Computed values

hydroxylated (010) surface of β-Ga2O3 with OH densities of 5.8 nm⁻² (terminal) and 5.8 nm⁻² (bridging), O atom (in CH3O; bonded to C, and to Ga of the surface; accepting an H bond from O) of the adsorbed product of the step OH* + MeOH → OMe* + H2O, 0.73 nm⁻² coverage by HSE06 ΔSCF on r2SCAN+rVV10 geometries (remark: its lab check passed, but had no case like this; the product may have lower forms) -> core-level O 1s binding energy (from the vacuum level of the adsorbate-free surface, calibrated to one measured line) 536.19 eV, core-level O 1s binding-energy shift (relative to the substrate's own line) 0.44 eV
baddeleyite-type hafnium oxide, Y_Hf–Ta_Hf pair, charge +1, spin 1/2, about C1 symmetry, nucleus: Hf with 7 O at 2.06 to 2.18 Å, 2.15 Å from the atom with the most spin by DD-PBE0 on HSE06 geometries -> net spin on the atom (in its Voronoi cell) -0.015 electrons
H transfer to the surface (SiH4* → SiH3* + H*) on the Si-terminated (112) slab of tetragonal MoSi2 with a preadsorbed Br layer of 6.5 atoms nm⁻², in-plane cell area 1.24 nm² by harmonic transition-state theory on RPBE//rev-vdW-DF2 (remark: the surface itself rearranges; the layer rearranges into a higher form than its reference, and a lower one may exist; the layer has a lower arrangement that the search missed) -> log10 of the backward rate constant in s⁻¹ (300 °C, per site at unit coverages) 6.8
In-Ga-Zn oxide (amorphous, 3:2:1 metal atomic ratio), O atom (neighbours Ga at 1.86 Å (which has 4 O), In at 2.16 Å (5 O), In at 2.46 Å (6 O); 2.06 Å from the defect) at an O vacancy (charge +2; the missing O was bonded to 2 In and 1 Ga; nearest metals Ga at 2.1 Å, In at 2.4 Å, In at 2.4 Å, In at 3.5 Å and Ga at 3.7 Å) by DFT (r2SCAN) (remark: not checked against measurements; a learned potential made the glass; without the cell's charged background, about 0.2 eV higher per unit of positive charge; with the core hole its sign may differ) -> initial-state O 1s binding-energy shift (relative to its element's mean in the defect-free film) 0.30 eV, initial-state O 1s binding-energy shift (relative to the same atom without the defect) 0.93 eV
In-Ga-Zn oxide (amorphous, 2:3:1 metal atomic ratio), Ga atom (bonded to 4 O; 3.60 Å from the defect) at an O vacancy (charge 0; the missing O was bonded to 1 In and 2 Ga; nearest metals Ga at 1.6 Å, In at 1.7 Å, Ga at 2.8 Å, Ga at 3.2 Å and Ga at 3.6 Å) by DFT (r2SCAN) (remark: not checked against measurements; a learned potential made the glass; includes a lasting rearrangement of the glass; with the core hole its sign may differ) -> initial-state Ga 1s binding-energy shift (relative to its element's mean in the defect-free film) 0.14 eV, initial-state Ga 1s binding-energy shift (relative to the same atom without the defect) -0.19 eV
Ni(CH2CHCH2)2* → Ni(CH2CHCH2)(CH2CCH2)* + H* on the Ni-terminated (100) surface of δ-Ni2Si (b < a < c setting) with 8.6 SiCl/nm² preadsorbed, in-plane cell area 1.05 nm² by optB88-vdW//rev-vdW-DF2 (remark: the same calculation in rev-vdW-DF2 missed its lab check on clean surfaces' barriers; the surface itself rearranges; the layer rearranges into a lower form than its reference; an adsorbed state may be short-lived; the layer has a lower arrangement that the search missed; the layer rearranges into a higher form than its reference, and a lower one may exist; the barrier may be too low, as DFT didn't follow the whole path) -> reverse activation barrier from the separately adsorbed products 3.24 eV
S_O near the a-HfO2/monolayer MoS2 interface, 1.4 Å from interface 2 in a-HfO2, coordinated by 4 Hf by TASK (remark: one site in one model; a metastable level in HSE06; includes a wider rearrangement of the stack; the same calculation in HSE06 missed its lab check) -> transition level above valence band of monolayer MoS2 (+1/0) 0.72 eV
amorphous Al2O3 on amorphous InGaZn4O7, Ga atom (bonded to 4 O at 1.81 to 1.96 Å; 2.9 Å from the defect's centre; 0.1 Å into the amorphous InGaZn4O7 from the interface) at an O vacancy with added F (charge +1; 0.3 Å into the amorphous Al2O3 from the interface) in a stack by r2SCAN ΔSCF on HSE06 geometries (remark: atoms' shifts narrowly missed their lab check; one small model of the interface) -> core-level Ga 2p binding-energy shift (relative to the mean line inside the amorphous InGaZn4O7 without the defect) 1.42 eV
Mg_W in a-W39Si23N38, averaged over the different sites by PBEsol on r2SCAN geometries (remark: not checked against measurements; a learned potential made the glass; some hops don't start from their lowest state; some hops end in hardly any well; sites were chosen for an easy hop of the host's atom) -> barrier to hop into a neighbouring W vacancy 0.46 eV
TS of the protolysis Al(CH3)2Cl(g) + HBr(g) → Al(CH3)BrCl(g) + CH4(g), on the singlet potential energy surface by ωB97X-D3(BJ) -> Al-C distance (breaking bond) 2.02 Å, Al-C Mayer bond order (breaking bond) 0.86, H-Br distance (breaking bond) 1.56 Å, H-Br Mayer bond order (breaking bond) 0.65, Al-Br distance (forming bond) 2.61 Å, Al-Br Mayer bond order (forming bond) 0.46
the second transition state in the aqueous cleavage of the Si-O bond of Si(OSiH3)2(OH)-OH (a cluster model of SiO2) by HO2⁻ (keeping its O-O bond), 3 further explicit waters, etchant at 1 mol/L, associative path; at this point: H transfer by ωB97M-V/SMD//B3LYP-D4 -> Si-O Wiberg bond order (bond to the leaving group) 0.39, intrinsic atomic orbital charge on the central Si 1.86 e, intrinsic atomic orbital charge on the leaving O -0.76 e
amorphous InGaZnO4 with a surface OH density of 6.9 nm⁻², band of the O-H stretch of hydrogen-bonded OH bonded to two Zn (the lower in wavenumber of 2 such; one mode per cell) at the reacting site after the step O-MoO2Cl* + H2O → O-MoO2(OH)* + HCl (earlier: MoO2Cl2 binds at O-H and loses Cl as HCl), in-plane cell area of 1.2 nm² by r2SCAN+rVV10 (remark: not checked against measurements; one small patch, and a learned potential made the glass; the product may have lower forms) -> infrared intensity (per cell, field normal to the surface) 3.7 km/mol
O-substituted ZrN(100) (9.5 N per nm² replaced, starting from the bare surface), reaction N(surface) + H2O(g) + 1/2 H2(g) → O(surface) + NH3(g), surface area of 0.84 nm² per cell by rev-vdW-DF2//r2SCAN+rVV10 (remark: not checked against measurements) -> mean reaction energy (from zero up to this coverage) 0.00 eV, mean reaction energy (from 7.2 per nm² up to this coverage) 0.20 eV
gaseous [ZnF2]2, name: zinc difluoride dimer by G0W0@ωB97X-D3(BJ)//ωB97X-D3(BJ) (remark: not checked against measurements) -> binding energy of occupied level 2 (counted from the highest, with levels of like energy grouped) 13.8 eV, binding energy of occupied level 3 (counted from the highest, with levels of like energy grouped) 14.3 eV, binding energy of occupied level 4 (counted from the highest, with levels of like energy grouped) 14.6 eV, binding energy of occupied level 5 (counted from the highest, with levels of like energy grouped) 14.9 eV, binding energy of occupied level 6 (counted from the highest, with levels of like energy grouped) 15.5 eV, binding energy of occupied level 7 (counted from the highest, with levels of like energy grouped) 15.8 eV
reaction Ni(tmeda)Cl* → NiCl* + tmeda* on Al-terminated NiAl(100), tmeda: tetramethylethylenediamine by harmonic transition-state theory on optB88-vdW//rev-vdW-DF2 (remark: the same calculation in rev-vdW-DF2 missed its lab check on barriers; no saddle was found on the path) -> log10 of the forward rate constant in s⁻¹ (200 °C) 8.9, log10 of the forward rate constant in s⁻¹ (300 °C) 9.9, log10 of the forward rate constant in s⁻¹ (400 °C) 10.6, log10 of the backward rate constant in s⁻¹ (300 °C, per site at unit coverages) 11.2
rutile titanium dioxide, point defect Mo_Ti, charge -1, spin 3/2, about D2h symmetry, nucleus: Ti with 6 O at 1.92 to 2.00 Å, 3.56 Å from the atom with the most spin, mean of 4 alike by hybrid DFT (HSE06) (remark: hardly checked against measurements for such a metal; much of the isotropic part may be the PAW potential's error; the orbital term is left out, and may be large) -> principal ⁴⁷Ti hyperfine value (smallest in size) -0.14 MHz, principal ⁴⁷Ti hyperfine value (middle in size) -0.60 MHz, principal ⁴⁷Ti hyperfine value (largest in size) -1.12 MHz, core-polarization part of the isotropic ⁴⁷Ti hyperfine coupling 0.81 MHz
pristine AlN(10-10), ordered monolayer of the carboxylic acid C13H10O2 (R-COOH → RCOO* + H*, R = biphenyl-4-yl, H* on a surface anion), surface density 2.59 molecules per nm², 2 in each cell by rev-vdW-DF2 (remark: this kind of calculation missed its lab check; such changes were mostly too negative) -> change in work function on coating (the step in the vacuum level, with no band bending) -1.47 eV
bare α-quartz SiO2(0001), closed by siloxane bridges, one impact of a neutral 25 eV Ne atom, incident along the normal, aimed at a point 0.1 Å from the highest Si atom, on a line that passes 1.57 Å from O at the top and 1.51 Å from O 0.1 Å below the top, slab at 0 K, depths below the host's highest atom, negative above it by r2SCAN molecular dynamics (remark: one trajectory, not a mean) -> kinetic energy of the slab (at 0.8 fs) 0.00 eV, kinetic energy of the slab (at 5 fs) 0.00 eV, kinetic energy of the slab (at 9.3 fs) 0.01 eV, kinetic energy of the slab (at 14.5 fs) 0.86 eV, kinetic energy of the slab (at 17.5 fs) 4.82 eV, kinetic energy of the slab (at 27 fs) 11.83 eV
Ru(dmbd)(CO)3 adsorbed on Al-terminated RuAl(100) precovered with 6.2 CH3 per nm², 1.61 nm² cell, dmbd: 2,3-dimethylbutadiene by rev-vdW-DF2 (remark: this method missed its lab check on clean surfaces) -> adsorption energy (negative if bound) -0.64 eV
reaction Ti(N(CH3)2)2Cl2(g) + 3 SiH3Cl(g) → TiSi2(s) + 2 CH3NCH2(g) + SiCl2(g) + 4 H2(g) + 3 HCl(g) by ωB97M(2) with measured sublimation enthalpies and rev-vdW-DF2's formation energy of the solid (remark: the same calculation in ωB97M-V missed its lab check) -> reaction enthalpy at 298 K 5.62 eV
ordered In0.75Al0.25As (space group P-43m), point defect Te_As, atomically ordered alloy by r2SCAN+rVV10 -> Bader charge of the Te atom (defect charge +1) -0.86 e
In-Ga-Zn oxide (amorphous, 2:1:2 metal atomic ratio), Ga atom (bonded to 5 O at 1.83 to 2.16 Å), defect-free, melt-quenched sample 7 by LAK on r2SCAN geometries (remark: such values missed their lab check; a learned potential made the glass) -> quadrupole coupling C_Q of ⁷¹Ga 22.1 MHz
BP (F-43m) with S on 1.56% of the P sites (6.7×10²⁰ cm⁻³), periodic array of neutral dopants, at the undoped r2SCAN lattice, no spin-orbit coupling by HSE06 on r2SCAN geometries (remark: this method missed its lab check) -> optical effective mass (undoped host with as many electrons in rigid bands) 0.371 m_e, unscreened plasma energy (undoped host with as many electrons in rigid bands) 1.58 eV
clean Al(111) surface, band of the umbrella of CH3 bonded to N (one mode per cell) at the reacting site before the step SiMe3* → SiMe2* + Me* (earlier: SiMe3(NMe2) dissociates at its bond to NMe2), in-plane cell area of 1.1 nm² by r2SCAN+rVV10 (remark: not checked against measurements) -> infrared intensity (per cell, field normal to the surface) 0.0 km/mol